We ran DD-PBE0 on HSE06 geometries on Sc on Mg's site next to a vacancy of O in MgO [Fm-3m] (charge 0, spin 1/2, about C2v symmetry, nucleus: Mg with 5 O at 2.07 to 2.13 Å, 2.94 Å from the atom with the most spin, mean of 2 alike) and found that its quadrupole coupling eQVzz/h of ²⁵Mg is -0.90 MHz and its net spin on the atom (in its Voronoi cell) is 0.009 electrons.